First-principles data

Formula, Case, Method, Remark, Fermi level position above the Si0.75Ge0.25 VBM where the stable charge state changes between +1 and -1 [eV]
interstitial H near the interface of nitrided SiO2 on Si0.75Ge0.25(110) strained to Si, "9.5 Å into the Si0.75Ge0.25 from interface 1, bonded to 2 Si at charge +1, bonded to 1 Si at charge -1", HISS, one site in one model; the same calculation in HSE06 missed its lab check, 0.76